Simulation summary

compound, space group, method, remark, mixing enthalpy with respect to Pm-3m Rb3TeF and Pm-3m K3TeF [meV per atom]
F1 K1 Rb2 Te1, P4/mmm, AM05, doubtful: it includes the strain energy of another functional's geometry, 7.249